crystal  space group  case  theory  remark  result
cubic CoAl  Pm3̄m  suspended (100)-oriented film, 1.27 nm in thickness,, 9-layer slab, Al-terminated on both sides  r²SCAN on rescaled PBEsol geometries  -  density of states at the Fermi level 0.346 states/(eV atom)
cubic TaC  Fm3̄m  Oᵢ diffusion, O₂ pressure of 1 bar, dilute limit assumed, compound phases excluded  RPBE + harmonic transition-state theory on rescaled r²SCAN geometries and vibrations  not checked against measurements  log10 of the permeability in atoms/(m s) (100 °C) -28.2; log10 of the permeability in atoms/(m s) (400 °C) -7.7; log10 of the permeability in atoms/(m s) (800 °C) 1.8
aqueous cleavage of the Ti-N bond of Ti(OH)3-NHTi(OH)3 (a cluster model of the oxidised surface of a nitride of Ti) by acetic acid  -  3 added explicit waters, c(etchant) = 1 mol/L, via initial addition of the new group to the metal  PBE0-D3(BJ)/SMD//B3LYP-D4  this method missed its lab check; the change with temperature is unreliable; a lower path may exist; the metal has fewer neighbors than in many solids, so may react far more easily than its film; the metal may hold too few waters; ωB97M-V's barriers on metals are below measured ones; forms with a further bridge, which can be much lower, were left out  log10 of the Eyring rate per bond in s⁻¹ (80 °C, 1 mol/L of etchant) 10.1
bixbyite In₂O₃  -  nitrogen on the oxygen site (NO), charge 0, spin 1/2, about C1 symmetry, nucleus: O with 4 In at 2.11 to 2.27 Å, 2.88 Å from the atom with the most spin  HSE  the sign means little, as η is near 1  quadrupole coupling eQVzz/h of ¹⁷O -2.31 MHz; field-gradient asymmetry η 0.98
gas-phase dissociative electron attachment e⁻ + ZnEt(iBu) → ZnEt⁻ + iBu  -  -  B2GP-PLYP-D3(BJ)//ωB97X-D3(BJ)  not checked against measurements  thermochemical threshold energy at 0 K 2.16 eV
clean (100) surface of TiN  -  reaction InMe3 → C3H8In* + H* (by C-H scission, on the surface's metal atoms; InMe3 = trimethylindium), slab cell with a surface area of 1.16 nm²  r²SCAN+rVV10  -  C-H distance at the transition state (a bond that the reaction breaks) 1.72 Å; lower bound on the transition state's imaginary frequency 811 cm-1
isolated neutral Ca–Mo atom pair  -  different orbitals for different spins, lowest state found  scalar-relativistic r²SCAN  -  net number of unpaired spins (0.3 Å apart) 4; net number of unpaired spins (0.35 Å apart) 4; net number of unpaired spins (0.4 Å apart) 2; net number of unpaired spins (0.45 Å apart) 0.00; net number of unpaired spins (0.5 Å apart) 0.00; net number of unpaired spins (0.6 Å apart) 0.00
α-As₂Te₃  C2/m  carbon interstitial (Cᵢ), each chemical potential set to the energy per atom of the pure element  HSE  a lower state may be missing; not checked against measurements  formation energy with Fermi level in mid gap 3.55 eV; most stable charge with Fermi level in mid gap 1 e; formation energy with Fermi level at valence band top (charge +4) 2.55 eV; formation energy with Fermi level at valence band top (charge +2) 2.93 eV; formation energy with Fermi level at valence band top (charge +1) 3.17 eV; formation energy with Fermi level at valence band top (charge 0) 3.66 eV
tetragonal YIr₂Si₂  I4/mmm  (001)-oriented single crystal, current in the (001) plane at 90° to [100], completely diffuse boundary scattering at the surfaces  r²SCAN + a Boltzmann size-effect model  not checked against measurements; its bulk resistivity comes from a calculation that missed its lab check  thin-film resistivity at 295 K (5 nm thick) 49.3 μΩ cm; thin-film resistivity at 295 K (10 nm thick) 37.7 μΩ cm; thin-film resistivity at 295 K (20 nm thick) 31.2 μΩ cm
orthorhombic CuS₂  Pnnm  r2SCAN-optimized geometry with lattice parameters c < a < b  HSE  -  product ρλ of resistivity and mean free path (constant mean free path, along a) 9.63 ×10⁻¹⁶ Ω m²; product ρλ of resistivity and mean free path (constant mean free path, along b) 14.9 ×10⁻¹⁶ Ω m²; product ρλ of resistivity and mean free path (constant mean free path, along c) 13.3 ×10⁻¹⁶ Ω m²; product ρλ of resistivity and mean free path (constant mean free path, from the conductivity's mean over directions) 12.2 ×10⁻¹⁶ Ω m²
amorphous MoO₃ with 4.1 OH/nm² (model of the native oxide on Mo)  -  reaction O-H* + HfCp(OMe)3 → O-Hf(C5H5)(OMe)2* + MeOH (HfCp(OMe)3 = (cyclopentadienyl)trimethoxohafnium), slab cell with a surface area of 1.46 nm²  optB88-vdW//r²SCAN+rVV10  r2SCAN+rVV10 missed its lab check on barriers; from a constrained structure, not a true saddle; one patch of a glass that a learned potential made  transition-state energy (relative to the separated reactants) -1.15 eV
the gas-phase dissociation Ga(CF3)2 → Ga(CF3) + CF3  -  -  r²SCAN-D4//ωB97X-D3(BJ)  not checked against measurements  bond dissociation energy at 0 K 1.21 eV